Simulation summary

When vanadium at the Ti position (14-fold site) in orthorhombic Ti3NbMn4 intermetallic in Pmmm, orthorhombic (sublattice concentration 1/12) is calculated with HSEsol, the density of states within about 0.4 eV of the Fermi energy is 0.747 states/eV per atom.
When cubic CrCo7 intermetallic in Fm-3m, cubic is calculated with PBEsol+DMFT, the highest long-lived on-site d-electron moment in the paramagnetic (PM) phase is 1.087 μB and the largest instantaneous d-shell magnetic moment is 2.415 μB.
We ran r2SCAN on La2Ag3GaAl4 in P-4m2 and found that its unit-cell parameter a is 4.431 Å and its cell length c is 10.75 Å.
We ran PBEsol on the (11-20) surface of SrCoSeO6 in P312 (9.7 Å film) (remark: doubtful) and found that its VBM depth below vacuum is 6.04 eV.
We ran PBEsol on orthorhombic zirconium niobium carbide (ZrNb2C2) in Immm, orthorhombic (remark: without LO-TO splitting) and found that its ω_max(Γ) is 628 cm⁻¹.
We ran HSE06 on monoclinic TaRh intermetallic in P2/m, monoclinic and found that its calculated band gap is 0.00 eV. When TaRh (phase not stated) is measured, the band gap is 0 eV (a metal, no gap).
We ran r2SCAN on monoclinic Cu2Co8Ni intermetallic in C2/m, monoclinic and found that its density ρ is 9.099 g/cm^3, its ⟨dNN⟩ is 2.431 Å, its unit-cell parameter a is 12.70 Å, its b is 3.551 Å, its cell length c is 5.486 Å and its conventional unit cell angle β is 104.2 deg.
When monoclinic strontium zinc fluoride (SrZn2F6) in C2/m, monoclinic is calculated with r2SCAN (remark: doubtful), the hole eff. mass (directional harmonic avg.) is 5.398 m0.
We ran r2SCAN on monoclinic In4Se3S2 in C2/m, monoclinic and found that its density of states within about 0.4 eV of the Fermi energy is 0.232 states/eV per atom.
We ran HSE06 on the (100) face of tetragonal TaW6 intermetallic in I4/mmm, tetragonal (film 6.3 angstroms in thickness) and found that its electron work function is 4.04 eV.
When tetragonal CaNi2Cu4 intermetallic in I4/mmm, tetragonal is calculated with PBEsol, the density of states within about 0.2 eV of the Fermi energy is 0.569 states/eV per atom, the G_Hill is 52.14 GPa, the modulus of elasticity (Hill average) is 137.9 GPa, the elastic constant C11 is 180.8 GPa, the elastic constant C12 is 126.0 GPa and the elastic constant C13 is 76.99 GPa.
We ran r2SCAN on trigonal Al2GaN2As in P3m1, trigonal and found that its unit-cell parameter a is 3.377 Å and its cell length c is 16.91 Å.
When the (100) face of tetragonal lanthanum ruthenium palladium silicide (LaRuPdSi2) in I-4m2, tetragonal (film 10.3 angstroms in thickness) is calculated with HSE06 (remark: doubtful: it includes the strain energy of another functional's geometry), the specific surface energy is 1.70 J/m^2.
When Ni substituting for Ag (site 2 of 2) in Ba2Ag2Se3 in P-1 (1 in 8) is calculated with MACE-MPA-0 (machine-learned potential), the substitution energy E_sub is 0.98 eV.
When tetragonal yttrium hafnium antimonide (YHfSb) in P4/nmm, tetragonal is calculated with MS-B86bl, the density of states within about 0.4 eV of the Fermi energy is 0.756 states/eV per atom.
When P at the O position (4-fold site) in orthorhombic InLaO3 (sublattice concentration 1/24) is calculated with HSE06, the calculated max. energy gap near EF is 1.687 eV, the calculated gap between the highest occupied and lowest unoccupied levels is 1.687 eV, the net magnetic moment of the simulation cell (spin only) is 1 μB and the largest atomic spin magnetic moment is 0.478 μB.
We ran EAM (force field) on FePt2Ni in I-4m2 and found that its elastic constant C44 is 85.70 GPa, its Hill-averaged Poisson ratio is 0.387, its polycrystalline longitudinal sound velocity is 4.177 km/s, its vt (polycrystal) is 1.795 km/s and its elastic-constant Debye temperature TD is 258.7 K.
We ran r²SCAN+rVV10 on the (110) surface of NbPd in P4/mmm (5.9 Å film) and found that its density of states within about 0.2 eV of the Fermi energy is 0.843 states/eV per atom.
When a neutral missing Te atom in tetragonal copper gallium telluride (CuGa2Te4) in P-42m, tetragonal (28-site supercell) is calculated with HSE06, the density of states within about 0.4 eV of the Fermi energy is 0.322 states/eV per atom.
We ran PBEsol on trigonal cesium lead thallium chloride (CsPbTlCl6) in P312, trigonal (remark: without LO-TO splitting) and found that its ω_max(Γ) is 239 cm⁻¹.
When tetragonal hafnium aluminum phosphide (Hf4AlP) in P4/mcc, tetragonal is calculated with PBEsol (remark: without LO-TO splitting), the ω_max(Γ) is 410 cm⁻¹.
When the (11-20) surface of IrCo in P-6m2 (4.0 Å film) is calculated with r2SCAN (remark: doubtful: the run may have ended in a false, metastable or unconverged electronic or spin state), the electron work function is 4.62 eV.
When P at the Te position (next to 4 Te) in monoclinic BiSbTe3 in C2/m, monoclinic (doped with 8.33% phosphorus) is calculated with PBEsol, the density of states within about 0.4 eV of the Fermi energy is 0.342 states/eV per atom.
When trigonal Ca6Sb5P in P31m, trigonal is calculated with PET-OMat-S (machine-learned potential), the G_Hill is 17.77 GPa, the modulus of elasticity (Hill average) is 46.04 GPa, the maximum zone-centre vibrational frequency of the computational cell is 239.7 cm⁻¹, the enthalpy of mixing ΔH_mix from the P-62m end members CaP and CaSb is 24.50 meV/atom, the Hill-averaged Poisson ratio is 0.296 and the polycrystalline longitudinal sound velocity is 3.987 km/s.
We ran LDA on a neutral Ga vacancy (site 3 of 5) in InGa5P4As2 in Cm (36-atom cell, from the pure elements) (remark: doubtful: it includes the strain energy of another functional's geometry) and found that its formation energy is 3.78 eV.
We ran PBEsol on the (001) face of MnP-type NiSi (film 13.8 angstroms in thickness) and found that its electron work function is 4.46 eV. In experiments on NiSi (Pnma), the work function is 4.7 eV.
When Al at the Si position in orthorhombic FeCu2SiSe4 in Fmm2, orthorhombic (sublattice concentration 1/4) is calculated with r2SCAN (remark: doubtful), the net magnetic moment of the simulation cell (spin only) is 0.174 μB and the largest atomic spin magnetic moment is 3.437 μB.
When monoclinic VHfS2Se2 in Cm, monoclinic is calculated with r²SCAN+D3(BJ), the volume per atom is 21.5 Å3/atom.
When the (100) face of orthorhombic rubidium silver niobium sulfide (Rb2AgNbS4) in Fddd, orthorhombic (film 5.8 angstroms in thickness) is calculated with r2SCAN, the ⟨dNN⟩ is 2.548 Å, the slab thickness between the outermost nuclei is 6.667 Å and the shortest interatomic contact is 2.156 Å.
When monoclinic Li2Ni13Au5 intermetallic in C2/m, monoclinic (middle impurity pair) is calculated with PBEsol, the shortest Li–Li distance is 3.650 Å.
We ran HSE06 on a neutral missing Zn atom (14-fold site) in triclinic MgCu2Zn10 intermetallic in P-1, triclinic (26-site supercell) and found that its density of states within about 0.4 eV of the Fermi energy is 0.240 states/eV per atom.
We ran PBEsol on rhombohedral neodymium aluminum hydride (NdAlH6) in R-3m, rhombohedral and found that its total magnetic moment per atom is 0.38 μB/atom.